Calculated properties

Task: estimate the r2SCAN result for a Zn atom (bonded to 4 O; 2.56 Å from the defect) at interstitial H (charge -1; as a hydroxyl; nearest metals Zn at 2.4 Å, Zn at 2.5 Å, Zn at 2.6 Å, In at 3.1 Å and Ga at 3.3 Å) in amorphous InGaZnO4 of low density (5.24 g/cm³) (remark: not checked against measurements; a learned potential made the glass; metals trap two of the electrons, and in HSE06 such forms are almost never as stable as charge +1; includes a lasting rearrangement of the glass; without the cell's charged background, about 0.2 eV higher per unit of positive charge; with the core hole its sign may differ).
Answer: Zn 1s binding energy shift without final-state effects, relative to the Zn average in the defect-free film -0.01 eV and initial-state chemical shift of the Zn 1s XPS binding energy from the same atom's defect-free value 0.38 eV

Q: What does r2SCAN ΔSCF give for an O atom (of a hydroxyl; neighbours Ga at 1.88 Å (which has 5 O), Ga at 2.08 Å (6 O); H at 0.968 Å; 0.97 Å from the defect) at interstitial H (charge -1; as a hydroxyl; nearest metals Ga at 2.4 Å, Ga at 2.4 Å, Ga at 2.8 Å, Ga at 3.2 Å and Ga at 3.4 Å) in amorphous form of Ga$_2$O$_3$ (remark: a learned potential made the glass; metals trap two of the electrons, and in HSE06 such forms are almost never as stable as charge +1; includes a lasting rearrangement of the glass; without the cell's charged background, about 0.2 eV higher per unit of positive charge)?
A: The O 1s binding energy relative to the average for oxygen in the defect-free film is 0.87 eV.